DFT-r2SCAN run on Sc2PdAu (Fm-3m) finished: net magnetization = 0.00 μ_B/atom
r2SCAN+U run on Ni2Pt5O12 (P2/m) finished: weighted surface energy of the Wulff shape = 0.87 J/m^2, dominant facet family's share of the equilibrium crystal shape (ECS) area = 51 %, particle flatness (Wulff model) = 3.18, elongation of the crystal's equilibrium form = 1.05, sphericity of the Wulff shape = 0.74, nanoparticle formation energy (size 5 nm) = -0.641 eV/atom
DFT-r2SCAN run on Tl₂CdO₂ (P6₃mc) finished: K_0 = 33 GPa
DFT-r2SCAN run on Li₅Ag₅Sc₆In₄O₂₀ (C2/m) finished: formation energy from the elements = -2.32 eV/atom
DFT-r2SCAN run on YPt₂Cu₇Au₃ (Imm2), (101) surface finished: specific surface energy = 1.41 J/m^2
r2SCAN+rVV10 run on Te₂₄O₄₉ (P1) finished: E_hull (compound itself excluded from the hull) = 37 meV per atom
r2SCAN+rVV10 run on Na₅Al₃₂Ge₄ (P4mm) finished: formation energy from the elements = -0.05 eV/atom
r2SCAN+rVV10 run on Zr₅InB₈Sb (P3m1) finished: ρ_calc = 6.70 g cm⁻³, cohesive energy of the solid = 6.63 eV/atom, total density of states (TDOS) at E_F = 0.155 per eV per atom
DFT-HSE06 run on HfGe₄O₁₀ (Pbcn) finished: theoretical minimum direct band gap = 4.99 eV
anisotropic Eliashberg theory in r2SCAN run on AlB2-type YB2 (P6/mmm) finished: anisotropic Migdal–Eliashberg critical temperature T_c calculated with r²SCAN = 1.1 K
DFT-r2SCAN run on Fe₃Ni₄Zn (P4/mmm) finished: net magnetization = 1.43 μ_B/atom
r2SCAN+rVV10 run on GdSb₁₇As₆TeS₃₅ (P1) finished: shear modulus μ = 15 GPa, elastic modulus = 37 GPa
r2SCAN+rVV10 run on P₄S₃ (Pnma) finished: formation energy from the elements = -0.15 eV/atom [lab value: P4S3 (A): formation enthalpy = -53.5 kcal/mol (298 K)]
DFT-r2SCAN run on CoB2 (Pmmn) finished: V/N = 7.7 Å³/atom
DFT-r2SCAN run on TiSn₃F₁₂ (P1̄) finished: V/N = 15.2 Å³/atom
r2SCAN+rVV10 run on Cd₂(OH)₂ClF (Pmc2₁) finished: K_0 = 37 GPa
r2SCAN+U run on CuTiO3 (Imm2), (310) surface finished: E_vac − E_F = 6.23 eV
DFT-HSE06 run on CuGa2O2(AsO4) (C2/c) finished: theoretical minimum direct band gap = 2.65 eV, theoretical band gap with SOC = 2.64 eV, ρ_calc = 3.15 g cm⁻³, E_hull (compound itself excluded from the hull) = 24 meV per atom
r2SCAN+rVV10 run on Na2Sc4S5 (P-3m1) finished: ρ_calc = 2.88 g cm⁻³, E_hull (compound itself excluded from the hull) = 24 meV per atom, cohesive energy of the solid = 5.03 eV/atom, total density of states (TDOS) at E_F = 0.40 per eV per atom
r2SCAN+rVV10 run on TaVO₄ (P2/c), (010) surface finished: specific surface energy = 1.53 J/m^2
r2SCAN+U+rVV10 run on Cu₅O₅N (P1̄), (001) surface finished: specific surface energy = 0.12 J/m^2
DFT-PBEsol run on BaSrScGaSnO3 (P4/nmm), (100) surface finished: E_vac − E_F = 2.56 eV
DFT-r2SCAN run on Sr₃Nb₄O₁₂ (Im3̄), (100) surface finished: r2SCAN molecular adsorption energy of H₂ = -0.21 eV
DFT-r2SCAN run on ThAu₂InAl (P4/nmm) finished: shear modulus μ = 43 GPa, elastic modulus = 115 GPa
DFT-r2SCAN run on Ti₃Cr₂Tc₂ (R3̄m), (112̄0) surface finished: E_vac − E_F = 4.46 eV
DFT-r2SCAN run on KSc₃O₅ (P6̄m2), (0001) surface (remark: may be polar) finished: specific surface energy = 2.18 J/m^2
DFT-r2SCAN run on Cs₂Cd₂O₃ (C2/m) finished: E_hull (compound itself excluded from the hull) = 12 meV per atom
DFT-r2SCAN run on HfZr₂CTe (Pnma) finished: net magnetization = 0.00 μ_B/atom
r2SCAN+rVV10 run on Mg₂HfTe₄ (Cmmm) finished: K_0 = 39 GPa
DFT-PBEsol run on LaCoAl₂ (Cmcm) finished: shear modulus μ = 47 GPa, elastic modulus = 118 GPa
DFT-r2SCAN run on Sc₃Hf₂TiC₄ (P3m1) finished: V/N = 14.9 Å³/atom
DFT-r2SCAN run on GdNi4Al (Cmmm), (010) surface finished: specific surface energy = 1.94 J/m^2